DFT (r2SCAN) run on underdense amorphous InGaZnO₄ of density 5.24 g/cm³, In atom (with a share of the trapped electrons; neighbours O at 2.16, 2.21, 2.29 and 2.62 Å; nearest metal Zn at 3.09 Å; 3.19 Å from the defect) at an O vacancy holding one H (charge -1; as H on metal; the missing O was bonded to 1 In, 1 Ga and 1 Zn; nearest metals Ga at 1.7 Å, Zn at 1.9 Å, Zn at 2.9 Å, In at 3.2 Å and In at 3.6 Å) (remark: a learned potential made the glass; it may ionize in a larger cell; metals trap two of the electrons, and in HSE06 such forms are almost never as stable as charge +1) finished: gain of s electrons in the atom's sphere (relative to the same atom without the defect) = 0.21